TaSn (P213) by PBEsol => bulk modulus K 158 GPa
W2C (R-3m, rhombohedral) by PBEsol (remark: without LO-TO splitting) => highest Γ-point phonon frequency 699 cm⁻¹